Computed values

| Crystal | Case | Functional | Remark | Enthalpy at 298 K relative to the separated reactants [kJ/mol] |
|---|---|---|---|---|
| reactant complex (RC) of the protolysis AlH(CH3)2(g) + H2O2(g) → Al(CH3)2(OOH)(g) + H2(g) | spin multiplicity 1 | PBE0-D3(BJ)//ωB97X-D3(BJ) | not checked against measurements | -75.2 |
| the reactant complex of the gas-phase protolysis SiBr4 + N2H4 → SiBr3NHNH2 + HBr | singlet | r2SCAN-D4//ωB97X-D3(BJ) | not checked against measurements | -32.6 |
| an intermediate of the gas-phase oxidative addition RhCl(PF3)2 + SiH4 → RhH(SiH3)Cl(PF3)2 | singlet, with both the old and the new bonds | ωB97M-V//ωB97X-D3(BJ) | not checked against measurements | -77.6 |
| product-side complex on the gas-phase pathway from CH3CH2OH + Si(OCH3)(OSiH3)3 to Si(OH)(OSiH3)3 + CH3CH2OCH3 | singlet; second reactant: a molecular model of a methoxy group; surface modeled: silica | r2SCAN-D4//ωB97X-D3(BJ) | not checked against measurements | -55.6 |
| product-side complex on the gas-phase ligand-exchange pathway from Al(CH3)2Cl + Si2H6 to AlH(CH3)Cl + CH3SiH2SiH3 | spin multiplicity 1 | PW6B95-D3(BJ)//ωB97X-D3(BJ) | not checked against measurements | -25.1 |
| complex of Zr(SiH3)F3 with SiH3F resulting from gas-phase silyl group transfer between ZrF4 and Si2H6 | spin multiplicity 1 | PBE0-D3(BJ)//ωB97X-D3(BJ) | not checked against measurements | 69.7 |
| intermediate of the gas-phase oxidative addition Ru(dmbd)(CO)2 + CH4 → RuH(dmbd)(CH3)(CO)2 | singlet, with both the old and the new bonds; dmbd: 2,3-dimethylbutadiene | PW6B95-D3(BJ)//ωB97X-D3(BJ) | not checked against measurements | -20.9 |
| reactant complex of the gas-phase ligand exchange SiH3N(CH3)2 + Al(N(CH3)2)3 → SiH2(N(CH3)2)2 + AlH(N(CH3)2)2 | spin multiplicity 1 | ωB97M-V//ωB97X-D3(BJ) | not checked against measurements | -89.1 |
| the reactant complex of the gas-phase oxidative addition Rh(C2H4)(acac) + HCl → RhH(C2H4)(acac)Cl | singlet; acac: acetylacetonate | ωB97M-V//ωB97X-D3(BJ) | not checked against measurements | -71.1 |
| product complex of the gas-phase protolysis ScCp3 + HCl → ScCp2Cl + CpH | spin multiplicity 1 | ωB97M-V//ωB97X-D3(BJ) | not checked against measurements | -139.0 |
| the reactant complex of the gas-phase protolysis NiCl2 + HCOOH → Ni(HCOO)Cl + HCl | triplet | r2SCAN-D4//ωB97X-D3(BJ) | not checked against measurements | -101.3 |
| intermediate complex in the gas-phase insertion reaction of SiH2(CH3)2 with SiH2 forming CH3SiH(CH3)SiH3 | S = 0, new bonds formed and old bonds not yet broken | r2SCAN-D4//ωB97X-D3(BJ) | not checked against measurements | -100.6 |
| the reactant complex of the gas-phase protolysis AlH(CH3)2 + HCOOH → Al(HCOO)(CH3)2 + H2 | singlet | ωB97M-V//ωB97X-D3(BJ) | not checked against measurements | -103.3 |
| the reactant complex of the gas-phase oxidative addition Ru(Me-amd)2(CO) + H2O → RuH(Me-amd)2(OH)(CO) | singlet; Me-amd: N,N'-dimethylacetamidinate | PBE0-D3(BJ)//ωB97X-D3(BJ) | not checked against measurements | -73.6 |
| reactant complex of the gas-phase reaction MoO2Br2 + cyclo[NHSiH2NHSiH2] → MoO(cyclo[NSiH2NHSiH2])(OH)Br2 | singlet; second reactant: a molecular model of a silazane ring of two Si; surface modeled: silicon nitride | ωB97M-V//ωB97X-D3(BJ) | not checked against measurements; a structure keeps a stray imaginary mode | -56.1 |
| intermediate species in the vapor-phase ligand exchange of RhCl(CO)2 with SiH(CH3)3 producing RhH(CO)2 and SiCl(CH3)3 | on the singlet surface, with no reacting bonds present except the existing Rh–Cl and the new Rh–H | PW6B95-D3(BJ)//ωB97X-D3(BJ) | not checked against measurements | -86.4 |